We ran GFN1-xTB (tight binding) on Al4 As2 P1 Sb1 (space group I-4) (ε_biax = +2.4% in the (110) plane, all other strains zero) and found that its elastic strain energy is 12.05 meV/atom and its average in-plane stress (tensile positive) is 3.364 GPa.
We ran SevenNet-l3i5 (machine-learned potential) on CaCdGeP2 (space group P63mc) (-2% uniaxial strain along [11-20]) and found that its elastic strain energy is 1.244 meV/atom and its σ_uniaxial (tensile > 0) is -0.823 GPa.
We ran MACE-MPA-0 (machine-learned potential) on Hf1 O6 Sn1 Zn2 (space group R3) (+1% (0001) biaxial strain) and found that its elastic strain energy is 2.406 meV/atom and its average in-plane stress (tensile positive) is 3.204 GPa.
When Al5 Ni2 (space group I4/mmm) (ε_[110] = +2.4%, uniaxial) is calculated with MACE-MPA-0 (machine-learned potential), the elastic strain energy is 3.845 meV/atom and the σ_uniaxial (tensile > 0) is 3.683 GPa.
We ran LAK on Ca4Bi2O (space group I4/mmm) (+3% uniaxial strain along [001]) and found that its elastic strain energy is 5.282 meV/atom and its σ_uniaxial (tensile > 0) is 1.832 GPa.
We ran PET-MAD-S 1.6 (machine-learned potential) on C15 NbCo2 (space group Fd-3m) (-2.25% (110) biaxial strain) and found that its elastic strain energy is 16.16 meV/atom and its average in-plane stress (tensile positive) is -9.660 GPa.
When ordered Ta0.5Nb0.5C (space group R-3m) (ε_[1-100] = -1.5%, uniaxial) is calculated with PET-OMAD-S (machine-learned potential), the elastic strain energy is 2.480 meV/atom and the σ_uniaxial (tensile > 0) is -4.804 GPa.
When Ge1 Hf3 O8 (space group C2) ([001], [010] shear strain component = +1.12%) is calculated with PET-OMat-S (machine-learned potential), the elastic strain energy is 0.188 meV/atom and the stress in shear is 0.221 GPa.
When ordered Ge0.5Si0.5O2 (space group C2) (ε_[100] = +1.5%, uniaxial) is calculated with PBE, the elastic strain energy is 0.564 meV/atom and the σ_uniaxial (tensile > 0) is 0.907 GPa.
When Ti3N2O3 (space group Cm) (-1% biaxial strain in the (010) plane) is calculated with PET-OMAD-S (machine-learned potential), the elastic strain energy is 2.240 meV/atom and the average in-plane stress (tensile positive) is -3.174 GPa.
We ran PET-MAD-S 1.6 (machine-learned potential) on In7 Te10 (space group R32) (-1.2% (11-20) biaxial strain) and found that its elastic strain energy is 1.305 meV/atom and its average in-plane stress (tensile positive) is -0.481 GPa.
We ran MACE-MPA-0 (machine-learned potential) on InVO4 (space group I41/a) (+0.75% uniaxial strain along [110]) and found that its elastic strain energy is 0.100 meV/atom and its σ_uniaxial (tensile > 0) is 0.405 GPa.
When As2 In4 P1 Sb1 (space group R3m) (-1.5% (0001) biaxial strain) is calculated with PET-OMat-S (machine-learned potential), the elastic strain energy is 4.033 meV/atom and the average in-plane stress (tensile positive) is -1.451 GPa.
We ran PBE+D3(BJ) on ordered In0.25Al0.75N (space group Cm) (ε_[001] = +1%, uniaxial) and found that its elastic strain energy is 0.915 meV/atom and its σ_uniaxial (tensile > 0) is 2.515 GPa.
When Hf1 O8 Ti2 V1 (space group P-4m2) (ε_biax = +3.6% in the (001) plane, all other strains zero) is calculated with PET-OMat-S (machine-learned potential), the elastic strain energy is 37.03 meV/atom and the average in-plane stress (tensile positive) is 11.77 GPa.
We ran PBEsol on AlGaO3 (space group R3c) (-1% biaxial strain in the (11-20) plane) and found that its elastic strain energy is 2.724 meV/atom and its average in-plane stress (tensile positive) is -4.505 GPa.
When ceria (CeO2) (space group Fm-3m) (-0.5% (001) biaxial strain) is calculated with PBEsol, the elastic strain energy is 0.993 meV/atom and the average in-plane stress (tensile positive) is -2.030 GPa.
When a sheet of VSe2 (+2% biaxial strain in its plane) is calculated with SevenNet-0 (machine-learned potential), the elastic strain energy is 4.157 meV/atom and the average in-plane stress σ_2D (+ tensile, − compressive) is 0.987 N/m.
We ran Stillinger-Weber (force field) on CdHgZn2S4 (space group P3m1) (+2% biaxial strain in the (10-10) plane, other dimensions held) and found that its elastic strain energy is 9.511 meV/atom and its average in-plane stress (tensile positive) is 3.184 GPa.
We ran PBE on Cu3 Ni2 (space group C2/m) (+2% (001) biaxial strain) and found that its elastic strain energy is 5.800 meV/atom and its average in-plane stress (tensile positive) is 4.012 GPa.
When GeSi5C5Sn (space group Pm) (+2% biaxial strain in the (001) plane) is calculated with PET-MAD-S 1.6 (machine-learned potential), the elastic strain energy is 11.11 meV/atom and the average in-plane stress (tensile positive) is 6.906 GPa.
When Hf1 O8 Ti1 Zr2 (space group P2) ([010], [001] shear strain component = +2.25%) is calculated with MACE-MPA-0 (machine-learned potential), the elastic strain energy is 0.856 meV/atom and the stress in shear is 0.878 GPa.
When Hf7 O16 Sr2 (space group R-3) (-1.5% (0001) biaxial strain) is calculated with MACE-MPA-0 (machine-learned potential), the elastic strain energy is 5.994 meV/atom and the average in-plane stress (tensile positive) is -5.125 GPa.
When ordered Ge0.25Si0.75C (space group P3m1) (ε_biax = -1.5% in the (0001) plane, all other strains zero) is calculated with PBEsol, the elastic strain energy is 9.374 meV/atom and the average in-plane stress (tensile positive) is -9.362 GPa.